First-principles data

Crystal  Symmetry  System  Theory  Vacuum work function [eV]
Y5AgTe4  I4/m  (310) surface  r2SCAN+rVV10  3.28
CuPt2Sr3  Pnma, #62  (101) slab  r²SCAN  2.57